- ordered ZrTe<sub>0.25</sub>S<sub>2.75</sub> (space group Pm, monoclinic): r²SCAN+rVV10 formation energy -1.33 eV/atom
- ordered Mg<sub>0.75</sub>Cd<sub>0.25</sub>Sb<sub>2</sub> (space group C222, orthorhombic): r²SCAN+rVV10 formation energy -0.19 eV/atom
- divanadium pentoxide (space group Pnma, orthorhombic): r²SCAN+D4 formation energy -2.49 eV/atom [experiment: V2O5 (Pmmn): formation enthalpy -373 kcal/mol (298 K)]
- CdZnSiSe4 (space group P222): r²SCANh formation energy -0.68 eV/atom
- Rb4ZnP2 (space group R-3m): DFT-HSE06 formation energy -0.40 eV/atom
- 6H-carborundum: DFT-r2SCAN formation energy -0.30 eV/atom [experiment: formation enthalpy -65.2 kJ/mol (6H, 298 K)]
- Li<sub>2</sub>BeSi<sub>4</sub>C<sub>8</sub> (space group Imm2, orthorhombic): DFT-r2SCAN formation energy 0.53 eV/atom
- Zn<sub>3</sub>AsP (space group I4<sub>1</sub>/acd, tetragonal): r²SCAN+rVV10 formation energy -0.22 eV/atom
- strontium cadmium oxide (SrCdO2) (space group P3m1, trigonal): DFT-r2SCAN formation energy -2.04 eV/atom
- LiMgSn (space group F-43m, cubic): r²SCAN+rVV10 formation energy -0.08 eV/atom
- Mg<sub>2</sub>ZnO<sub>3</sub> (space group Immm, orthorhombic): DFT-r2SCAN formation energy -2.50 eV/atom
- ZnBe4Se5 (space group I-4): DFT-r2SCAN formation energy -0.91 eV/atom
- Ca<sub>2</sub>ScIn<sub>2</sub>GaO<sub>8</sub> (space group Pmc2<sub>1</sub>, orthorhombic): DFT-HSE06 formation energy -2.46 eV/atom
- TiO(SeO<sub>3</sub>) (space group Pc, monoclinic): r²SCAN+rVV10 formation energy -2.03 eV/atom
- AgMgF<sub>5</sub> (space group Imma, orthorhombic): DFT-r2SCAN formation energy -2.26 eV/atom
- AgCuVO<sub>4</sub> (space group Pnma, orthorhombic): r²SCAN+U formation energy -1.47 eV/atom